C dangling bond (backed by three Si) near the interface of nitrided SiO2 on 4H-SiC(11-20), site 0.8 Å into 4H-SiC from slab interface 2
functional: TASK
remark: one site in one model; the same calculation in HSE06 failed its lab check
position of the 0/-1 charge transition level relative to the valence-band maximum of 4H-SiC: 1.31 eV